surface reaction cyclo[CH(O)CHCH2CH2CHCH](ads) → cyclo[CH(O)CHCHCH2CHCH](ads) + H(ads) on Rh(100) by harmonic transition-state theory on RPBE//rev-vdW-DF2 -> log10 of the forward rate coefficient in s⁻¹ at 200 °C 10.3, log10 of the forward rate coefficient in s⁻¹ at 300 °C 10.7, log10 of the forward rate coefficient in s⁻¹ at 400 °C 11.0, log10 kb (s⁻¹ per site, unit coverages) at 300 °C 6.5
silicon nitride (Si3N4), silicon recoil atom, 182-atom β-Si3N4-type supercell at 0 K, struck atom bound to 4 N atoms and driven away from one of them, roughly 3° off that bond's line, 68° off the direction of a bonded atom and 87° off the c direction, along a line passing 1.4 Å from the N atom 4.8 Å further on by r²SCAN molecular dynamics -> largest single-atom E_kin excluding the struck atom, following a recoil of 18.8 eV 4.5 eV, largest single-atom E_kin excluding the struck atom, following a recoil of 22.6 eV 6.6 eV
one cesium atom on an unsupported InSe monolayer with one selenium vacancy on the upper side, adsorbed from above, 63-atom sheet supercell by HSE06+rVV10 on r²SCAN+rVV10 geometries -> highest occupied level relative to vacuum on the atom side -4.03 eV, E_LUMO − E_vac (atom side) -3.35 eV
F atom transfer from adsorbed Al(C2H5)2F to the Al-terminated Ni2Al3(10-11) surface, leaving Al(C2H5)2* by r²SCAN+rVV10//rev-vdW-DF2 (remark: this method puts whole depositions too far uphill) -> energy of reaction with all species adsorbed separately -0.03 eV
single Cr adatom on the Al(111) surface by RPBE (remark: the same calculation in r2SCAN+rVV10 missed its lab check on metal adatoms) -> adsorption energy relative to the free atom (negative = bound) -1.780 eV
Si–O bond cleavage by aqueous F⁻ in the low-k organosilicate cluster model Si(CH3)(OH)2-OSiH3, without additional explicit water molecules, etchant 1 mol L⁻¹, associative route by ωB97M-V/SMD//B3LYP-D4 (remark: this method missed its lab check; with so few waters the barrier may be far off) -> gas-phase electronic contribution to ΔG‡ at 25 °C -9.9 kJ mol⁻¹, implicit-solvent correction to the activation free energy at 25 °C 39.2 kJ mol⁻¹, zero-point energy contribution to the Gibbs free energy of activation at 25 °C -0.1 kJ mol⁻¹, ΔH_therm contribution to ΔG‡(25 °C) -1.8 kJ mol⁻¹, entropy correction (-TΔS) to the Gibbs activation energy at 25 °C 6.5 kJ mol⁻¹
zinc-blende ZnSe (#216), O in an interstitial position by DD-RSH-CAM -> closest oxygen–selenium distance, charge state +1 1.71 Å
quartz (silica) (#154), H-vacancy pair (H_i–V_Si), spin state with total moment 2 μB for defect charge +1 and 1 μB for defect charge 0 by HSE06 (remark: one vibration describes it poorly; from an extrapolated curve; such barriers missed their lab check, and real ones can be far lower) -> electron capture barrier from Marcus theory (initial charge state +1) 0.31 eV, classical thermal barrier for hole capture from the 1D configuration-coordinate model, starting charge state 0 0.02 eV, Marcus hole-capture barrier, q = 0 0.08 eV